First-principles data

With PBEsol, we obtain for CuAs in P-3m1, trigonal a DOS within ~0.2 eV of EF of 0.381 states/eV per atom, an average electron speed at the Fermi level of 7.387 10⁵ m/s, a direction-averaged ωp of 6.201 eV, an unscreened plasma energy in the basal plane of 6.700 eV, a free-carrier plasma energy in the c direction of 5.057 eV and a directionally averaged resistivity–mean free path product of 11.12 10⁻¹⁶ Ω m². Calculations on Ti2VMoN2 in Imm2, orthorhombic with LDA yield a DOS within ~0.2 eV of EF of 0.733 states/eV per atom. Calculations on TaPd2 in Cmcm, orthorhombic with HSE06 (remark: doubtful) yield a lowest ω_opt(Γ) (< 0 if imaginary) of 30.90 cm⁻¹. Calculations on In5Al2Sb7 in I-4m2, tetragonal with PBEsol (remark: doubtful: the gap is so narrow that the bands may be crossed or inverted) yield a computed energy band gap of 0.10 eV. Calculations on KGaPH in P3m1, trigonal with LDA yield an average volume per atom of 18.7 Å³/atom. With PET-OMAD-S (machine-learned potential), we obtain for K2MgZnF6 in Fm-3m, cubic an arithmetic mean of the Voigt and Reuss shear moduli of 39.78 GPa, a Hill-averaged Young's modulus of 101.3 GPa, a highest Gamma-point phonon wavenumber of the calculated cell of 511.5 cm⁻¹, an E_mix (ref. KZnF3 and KMgF3, both Pm-3m) of 2.437 meV/atom, a Poisson's ratio (Voigt–Reuss–Hill average) of 0.273 and a polycrystalline longitudinal sound velocity of 5.953 km/s. With rVV10, we obtain for ordered VSe0.75S1.25 in Cm, monoclinic a DOS within ~0.4 eV of EF of 0.629 states/eV per atom, a spin polarization near the Fermi level of 12.83 %, an arithmetic mean of the Voigt and Reuss shear moduli of 20.59 GPa, a Hill-averaged Young's modulus of 52.76 GPa, a highest Gamma-point phonon wavenumber of the calculated cell of 379.8 cm⁻¹ and a largest atomic spin magnetic moment of 0.808 Bohr magnetons. Calculations on Hf2Ti2O in P-3m1, trigonal with RPA@r²SCAN yield an E_f of -1.02 eV atom⁻¹. With HSE06, we obtain for In3GaBNP4 in Cm, monoclinic an E_mix (ref. Ga4BNP4 and In4BNP4, both Cm) of 7.291 meV/atom. With WC, we obtain for Hf4Al2CF in P-3m1, trigonal (at the lattice parameters of Hf4Al2CN) a computed energy band gap of 0.00 eV. With PET-OMat-S (machine-learned potential), we obtain for Sc2Zn2Sn in Cmmm, orthorhombic a lowest ω_opt(Γ) (< 0 if imaginary) of 60.38 cm⁻¹. With HSE06, we obtain for Zn4TaNbN6 in C2, monoclinic an E_f of -0.53 eV atom⁻¹. With r²SCAN0, we obtain for In3AlAs2Sb2 in Pmm2, orthorhombic (+3% uniaxial deformation along [010]) a computed Eg (direct) of 1.284 eV. With r2SCAN, we obtain for HfZrMoRh in P4mm, tetragonal (remark: doubtful: differences from other cells or methods may come from unequal k-meshes, smearings or other settings) a lowest ω_opt(Γ) (< 0 if imaginary) of 92.16 cm⁻¹. Calculations on Zn2Si in P-3m1, trigonal with MACE-MPA-0 (machine-learned potential) (remark: doubtful: it relaxed to a cell whose proportions differ from the given one's by over 8%) yield a C11 of 124.2 GPa, a C12 of 76.59 GPa, a C13 of 53.92 GPa, a C33 of 96.77 GPa and a C44 of 2.11 GPa. With PBEsol, we obtain for Mg3Sc4Ir in P4/mmm (remark: doubtful) a magnetization M of 0.01 Bohr magnetons per atom. With optB86b-vdW, we obtain for Sn3VS7Te in P3m1 (on the lattice of Sn3ZrS7Te) a magnetization M of 0.10 Bohr magnetons per atom. Calculations on BeHg4Te5 in I-4, tetragonal with PBEsol yield an average volume per atom of 31.4 Å³/atom. Calculations on Sn2AsTe in R-3m, rhombohedral with SCAN+rVV10 (remark: doubtful) yield an average electron speed at the Fermi level of 7.445 10⁵ m/s. Calculations on CuPbGeAs3 in P1 with r2SCAN yield a volumetric mass density of 6.402 g/cm^3, a mean distance to the closest neighbouring atom of 2.441 Å, an a-axis lattice constant of 7.104 Å, a b lattice parameter of 7.114 Å, a lattice constant c of 7.132 Å and an average distance from Ge to its 4 nearest neighbors of 2.477 Å. Calculations on InGaSTe in Pm, monoclinic with PBEsol yield an E_f of -0.36 eV atom⁻¹. Calculations on V3Fe in Pm-3n, cubic (-0.75% equibiaxial strain in (001)) with r2SCAN yield a volumetric mass density of 7.125 g/cm^3, a mean distance to the closest neighbouring atom of 2.365 Å, a minimum first-shell distance around V of 2.290 Å, a largest V–ligand distance in the first coordination shell of 2.828 Å and a (001) out-of-plane strain of 0.465 %. Calculations on CsRb2PF6 in R3, rhombohedral with PBEsol (remark: without LO-TO splitting) yield a highest Γ-point phonon frequency of 630 cm⁻¹. With r2SCAN, we obtain for Rb2TlSbO4 in Imm2, orthorhombic an electron band mass of 0.73 mₑ.